Simulation summary

As2Cd2Sr (P-3m1) | DFT (PBEsol) | C33: 84.26 GPa | C44: 26.02 GPa | Poisson's ratio (Voigt–Reuss–Hill average): 0.259 | polycrystalline longitudinal sound velocity: 3.920 km s⁻¹ | polycrystalline shear wave velocity: 2.235 km s⁻¹ | Debye temperature from elastic constants: 252.5 K
Bi2O6Sr (P-31m) | DFT (PBEsol) | C33: 80.65 GPa | C44: 35.53 GPa | Poisson's ratio (Voigt–Reuss–Hill average): 0.304 | polycrystalline longitudinal sound velocity: 4.291 km s⁻¹ | polycrystalline shear wave velocity: 2.275 km s⁻¹ | Debye temperature from elastic constants: 300.3 K
delafossite CuO2Sc (R-3m) | DFT (PBEsol) | C33: 396.6 GPa | C44: 19.47 GPa | Poisson's ratio (Voigt–Reuss–Hill average): 0.357 | polycrystalline longitudinal sound velocity: 6.752 km s⁻¹ | polycrystalline shear wave velocity: 3.180 km s⁻¹ | Debye temperature from elastic constants: 458.8 K
AlRu2Ti3 (P4/mmm) | DFT (PBEsol) | C33: 190.6 GPa | C44: 101.7 GPa | direction-averaged ω_p: 2.797 eV | Drude ħω_p (ab-plane component): 2.804 eV | c-axis Drude plasma frequency: 2.784 eV | product of resistivity and electron mean free path, averaged over directions: 17.86 10⁻¹⁶ Ω m²
AlHSiSr (P3m1), -2.25% biaxial strain in the (0001) plane | DFT (PBEsol) | C33: 67.52 GPa | C44: 46.48 GPa | E(ε) − E(0): 10.92 meV per atom | average in-plane stress (tensile positive): -4.247 GPa | Poisson's ratio (Voigt–Reuss–Hill average): 0.212 | polycrystalline longitudinal sound velocity: 6.093 km s⁻¹
GaN2Sc (P3m1), +1% biaxial strain in the (0001) plane | DFT (PBEsol) | C33: 166.6 GPa | C44: 60.35 GPa | E(ε) − E(0): 1.626 meV per atom | average in-plane stress (tensile positive): 2.190 GPa | Poisson's ratio (Voigt–Reuss–Hill average): 0.330 | polycrystalline longitudinal sound velocity: 6.988 km s⁻¹
C2GeSi (R3m) | DFT (PBEsol) | C33: 462.9 GPa | C44: 109.2 GPa | Poisson's ratio (Voigt–Reuss–Hill average): 0.179 | polycrystalline longitudinal sound velocity: 9.204 km s⁻¹ | polycrystalline shear wave velocity: 5.755 km s⁻¹ | Debye temperature from elastic constants: 834.8 K
GaGeHSr (P3m1) | DFT (PBEsol) | C33: 65.22 GPa | C44: 42.31 GPa | Poisson's ratio (Voigt–Reuss–Hill average): 0.179 | polycrystalline longitudinal sound velocity: 4.593 km s⁻¹ | polycrystalline shear wave velocity: 2.872 km s⁻¹ | Debye temperature from elastic constants: 355.7 K
Ge2PbSi (P-4m2) | DFT (PBEsol) | C33: 85.44 GPa | C44: 37.67 GPa | Poisson's ratio (Voigt–Reuss–Hill average): 0.271 | polycrystalline longitudinal sound velocity: 3.975 km s⁻¹ | polycrystalline shear wave velocity: 2.229 km s⁻¹ | Debye temperature from elastic constants: 249.8 K
CuLi2Sb (P6_3/mmc) | DFT (PBEsol) | C33: 72.84 GPa | C44: 19.35 GPa | Poisson's ratio (Voigt–Reuss–Hill average): 0.227 | polycrystalline longitudinal sound velocity: 4.364 km s⁻¹ | polycrystalline shear wave velocity: 2.594 km s⁻¹ | Debye temperature from elastic constants: 328.4 K
Ge3Si (P-4m2) | DFT (PBEsol) | C33: 126.6 GPa | C44: 65.02 GPa | Poisson's ratio (Voigt–Reuss–Hill average): 0.212 | estimated Vickers hardness (empirical correlation): 8.050 GPa | polycrystalline longitudinal sound velocity: 5.604 km s⁻¹ | polycrystalline shear wave velocity: 3.388 km s⁻¹
HfN4TiZr2 (I-4m2) | r2SCAN meta-GGA | C33: 571.8 GPa | C44: 135.8 GPa | Poisson's ratio (Voigt–Reuss–Hill average): 0.244 | polycrystalline longitudinal sound velocity: 7.629 km s⁻¹ | polycrystalline shear wave velocity: 4.439 km s⁻¹ | Debye temperature from elastic constants: 651.8 K
S2TlY (R-3m) | DFT (PBEsol) | C33: 90.40 GPa | C44: 31.20 GPa | Poisson's ratio (Voigt–Reuss–Hill average): 0.260 | polycrystalline longitudinal sound velocity: 3.914 km s⁻¹ | polycrystalline shear wave velocity: 2.228 km s⁻¹ | Debye temperature from elastic constants: 252.1 K
BInTi2 (P6_3/mmc) | r2SCAN meta-GGA | C33: 215.1 GPa | C44: 69.54 GPa | Poisson's ratio (Voigt–Reuss–Hill average): 0.225 | polycrystalline longitudinal sound velocity: 6.088 km s⁻¹ | polycrystalline shear wave velocity: 3.625 km s⁻¹ | Debye temperature from elastic constants: 472.1 K
PTa (P-6m2) | DFT (PBEsol) | C33: 447.1 GPa | C44: 215.3 GPa | Poisson's ratio (Voigt–Reuss–Hill average): 0.244 | polycrystalline longitudinal sound velocity: 5.892 km s⁻¹ | polycrystalline shear wave velocity: 3.428 km s⁻¹ | Debye temperature from elastic constants: 454.2 K
VTaNb2C4 (I-4m2) | r2SCAN meta-GGA | C33: 670.8 GPa | C44: 185.8 GPa | Poisson's ratio (Voigt–Reuss–Hill average): 0.222 | polycrystalline longitudinal sound velocity: 8.186 km s⁻¹ | polycrystalline shear wave velocity: 4.894 km s⁻¹ | Debye temperature from elastic constants: 731.2 K